Formula & Space group & Case & Functional & Remark & Result \\
\hline
MgInBr$_{3}$ & No. 62 & (010) facet, 3.9 Å thick layer & HSEsol & - & calculated band gap 4.32 eV \\
LiScTi$_{2}$O$_{6}$ & No. 146 & Bi at the Ti position (6-fold site), sublattice concentration 1/8 & DFT-r2SCAN & - & substitution energy 7.93 eV \\
Sc2Co2Si & Immm & (100) surface, 5.6 Å film & HISS & doubtful: it includes the strain energy of another functional's geometry & surface energy 1.87 J/m2 \\
CrWN$_{2}$ & No. 160 & (11-20) facet, 7.1 Å thick layer & DFT-PBEsol & not the ground state; doubtful & surface energy 2.12 J/m2 \\
RhNi$_{5}$Cu$_{6}$ & No. 10 & - & DFT-PBEsol & - & shortest distance between two atoms 2.440 Å \\
ordered Hf$_{2}$Fe$_{2}$IrRhAl$_{1.5}$In$_{0.5}$ & No. 42 & - & DFT-r2SCAN & - & density 12.10 g/cm³; mean distance to the nearest neighbour 2.649 Å; lattice constant a 8.736 Å; lattice constant b 8.757 Å; lattice constant c 12.37 Å; mean distance from Al to its 8 nearest neighbours 2.659 Å \\
LaPdSn$_{2}$ & No. 63 & (100) facet, 9.0 Å thick layer & DFT-r2SCAN & - & density of states within about 0.2 eV of the Fermi level 0.490 states/eV per atom \\
ordered Cd$_{0.5}$Zn$_{0.5}$S$_{0.625}$Te$_{0.375}$ & No. 156 & - & DFT-r2SCAN & - & lattice constant a 4.168 Å; lattice constant c 27.41 Å \\